one Bi atom on free-standing pristine monolayer 1T-HfSe2 (where it lands) was studied in r2SCAN+rVV10, where its Bader charge of Bi equals 0.47 e and its shortest Bi-Se distance equals 2.65 Å.
Within DFT-r2SCAN, an interstitial Bi in fluorinated silica glass (SiOF) containing 7% F (charge state +1, averaged over the lowest-energy site in each cell) (remark: the glass is a bond-switching model) is found to have a Bader charge of Bi of 0.89 e and a net spin moment of 2 μB.
Bi on P's site at the coherent twin boundary on (111) in GaP in F-43m (a rotation twin, charge 0) was studied in r2SCAN (VASP), where its Bader charge of Bi (on the site nearest the fault plane) equals -0.4 e, its shortest Bi-Ga distance (on the site nearest the fault plane) equals 2.605 Å, its displacement of Bi off its site (on the site nearest the fault plane) equals 0.01 Å, its Bader charge of Bi (far from the fault) equals -0.4 e, its shortest Bi-Ga distance (far from the fault) equals 2.602 Å and its displacement of Bi off its site (far from the fault) equals 0.01 Å.
Within r2SCAN+rVV10, single Bi atom on freestanding h-BN monolayer with a 21.8° tilt grain boundary of pentagon-heptagon (5-7) pairs containing B-B bonds (deposited from above, final relaxed position) is found to have a Bader charge of Bi of 0.09 e, a Hirshfeld moment of Bi of 2.55 μB, a net spin moment of 3 μB and a shortest Bi-B distance of 3.05 Å.
Bi on Al's site at the coherent twin boundary on (111) in Al (aluminium) in Fm-3m, No. 225 was studied in r2SCAN (VASP), where its Bader charge of Bi (on the site nearest the fault plane) equals -1.1 e, its shortest Bi-Al distance (on the site nearest the fault plane) equals 2.937 Å, its displacement of Bi off its site (on the site nearest the fault plane) equals 0.00 Å, its Bader charge of Bi (far from the fault) equals -1.1 e, its shortest Bi-Al distance (far from the fault) equals 2.937 Å and its displacement of Bi off its site (far from the fault) equals 0.00 Å.
Within DFT-r2SCAN, Bi dissolved interstitially in low-k organosilicate glass (SiCOH) with two CH3 groups for every three Si (charge state +2, averaged over the lowest-energy site in each cell) (remark: the glass is a bond-switching model) is found to have a Bader charge of Bi of 1.49 e and a net spin moment of 1 μB.
Within rev-vdW-DF2, Bi adatom on free-standing 1H-TaS2 monolayer with a Ta monovacancy (at its adsorption site) is found to have a Bader charge of Bi of 1.07 e, a Hirshfeld moment of Bi of 0.00 μB, a net spin moment of 0 μB and a shortest Bi-S distance of 2.56 Å.
Within r2SCAN (VASP), Bi substituting for Sb at an intrinsic stacking fault (ISF) on (111) in InSb in F-43m (charge state 0) is found to have a Bader charge of Bi (on the site nearest the fault plane) of -0.4 e, a shortest Bi-In distance (on the site nearest the fault plane) of 2.898 Å, a displacement of Bi off its site (on the site nearest the fault plane) of 0.01 Å, a Bader charge of Bi (far from the fault) of -0.4 e, a shortest Bi-In distance (far from the fault) of 2.894 Å and a displacement of Bi off its site (far from the fault) of 0.00 Å.
an added Bi atom in a-Ta36Si14N50 (largest-void insertion with ionic relaxation, mean of the per-site values) was studied in DFT-r2SCAN (remark: a learned potential made the glass), where its Bader charge of Bi (at rest) equals 0.24 e, its Bader volume of Bi (at rest) equals 23.3 Å³, its magnetic moment of Bi (at rest) equals 0.0 μB and its distance from Bi to its nearest atom (at rest) equals 2.45 Å.
Within DFT-r2SCAN, an interstitial Bi atom in organosilicate glass (SiCOH) with a single methyl group per Si (charge state 0, averaged over the lowest-energy site in each cell) (remark: the glass is a bond-switching model) is found to have a Bader charge of Bi of 0.27 e and a net spin moment of 1.7 μB.
Bi_Cu at the (111) CTB in Cu in Fm-3m was studied in DFT-r2SCAN, where its Bader charge of Bi (on the site nearest the fault plane) equals 0.14 e, its distance from Bi to its nearest atom (on the site nearest the fault plane) equals 2.643 Å, its Bader charge of Bi (far from the fault) equals 0.14 e, its distance from Bi to its nearest atom (far from the fault) equals 2.643 Å and its relaxation volume (far from the fault) equals 16.4 Å³.
Within r2SCAN+rVV10, lone bismuth atom on a free-standing one-layer 1H-WSe2 membrane with one missing Se atom in the top face (adatom site after deposition from below) is found to have a Bader charge of Bi of 0.07 e, a Hirshfeld moment of Bi of 2.66 μB, a net spin moment of 3 μB and a shortest Bi-Se distance of 3.69 Å.